Q: What does PBEsol give for SnSi3C4 (P-43m)?
A: The me* is 0.59 mₑ.

Task: estimate the PBE+D3(BJ) result for Sb4Se5S (Pmn21).
Answer: me* 0.38 mₑ

Task: estimate the PBEsol result for Al2AgTlF8 (I4/mmm).
Answer: me* 1.53 mₑ

Task: estimate the LDA result for a nanosheet of Mo4TeS3Se4.
Answer: me* 0.53 mₑ

Q: What does PBEsol give for a sheet of Ge2SSe (Pmc21) (2 layers)?
A: The me* is 0.32 mₑ.

Task: estimate the PBE+D3(BJ) result for Ag8SO3 (F-43m).
Answer: me* 0.45 mₑ

Q: What does PBE+D3(BJ) give for a nanosheet of GaInSeTe (Cm) (2 layers thick)?
A: The me* is 0.17 mₑ.

Task: estimate the PBEsol result for InGaAl4P6 (P3m1).
Answer: me* 0.34 mₑ

Task: estimate the PBEsol result for NbTaNaKO6 (Pmmm).
Answer: me* 0.39 mₑ

Q: What does LDA give for Al4Cd2S7O (R3m)?
A: The me* is 0.21 mₑ.

Task: estimate the PW91 result for Zr2Lu2O7 pyrochlore.
Answer: me* 0.56 mₑ

Task: estimate the LDA result for Mo2S3Se (P2/m) (remark: doubtful).
Answer: me* 0.69 mₑ

Task: estimate the LDA result for PtSnZr2S8 (C2/m) (remark: doubtful).
Answer: me* 0.54 mₑ

Q: What does PBE give for InScLa2O6 (P21/c)?
A: The me* is 0.60 mₑ.

Task: estimate the LDA result for germanane (germanium monohydride) (P-3m1).
Answer: me* 0.05 mₑ

Q: What does r²SCAN+rVV10 give for CaCdC2O6 (R-3)?
A: The me* is 0.81 mₑ.